DFT results

formula; symmetry; case; theory; remark; result
ZrWGe2Si2; P4mm; -; PET-OMAD-S (machine-learned potential); -; "GH 100.3 GPa; Young's modulus (Voigt–Reuss–Hill average) 246.9 GPa; single-crystal elastic constant C11 237.9 GPa; single-crystal elastic constant C12 119.2 GPa; single-crystal elastic constant C13 91.37 GPa; single-crystal elastic constant C33 295.1 GPa"
CaO2; C2/c; uniaxially strained by +2% along [010]; LDA; -; calculated minimum direct band gap 3.069 eV
MgCa2F6; P-31m; +3% uniaxial strain along [0001]; HSE06; -; calculated band gap 9.12 eV
HfTaAg; P4/nmm; -; GAM; -; N(E) within ~0.2 eV of EF 0.951 states/eV per atom
Zr2SSe3; Pm; -; r2SCAN+D3(BJ); -; enthalpy of formation -1.65 eV/atom
Sc2TiZnC; P4/mmm; -; rVV10; doubtful: it includes the strain energy of another functional's geometry; enthalpy of formation -0.44 eV/atom
TiAu4Al3; P4/mmm; -; N12; -; N(E) within ~0.2 eV of EF 0.341 states/eV per atom
GaAl3Sb3As; Pmm2; +1.5% biaxial strain in the (100) plane; PBE0-1/3; -; "calculated minimum direct band gap 2.271 eV; elastic strain energy 5.098 meV atom⁻¹; average in-plane stress (σxx + σyy)/2 (tensile > 0) 1.963 GPa"